1. Mn-for-Sc substitution at the Σ11 (113)[1-10] STGB of L1₂-ordered Al3Sc, 0.9 at/nm² of solute: PBEsol + Landauer transport (remark: the same calculation in r2SCAN missed its lab check on pure metals' clean boundaries; what a magnetic solute adds depends strongly on the functional; may not be converged) AR_↑ 3.43 fΩ m², spin-down specific resistance 3.44 fΩ m²
2. Mn at the Σ7 (321)[-111] symmetric tilt grain boundary in bcc Mo, substituting for Mo, 5.38 solute atoms per nm²: LDA + Landauer transport (remark: the same calculation in r2SCAN missed its lab check on pure metals' clean boundaries; the solute changed the boundary's structure; the functionals differ widely on the added resistance; what a magnetic solute adds depends strongly on the functional; the functionals differ on the solute's moment; may not be converged) AR_↑ 1.72 fΩ m², spin-down specific resistance 1.47 fΩ m²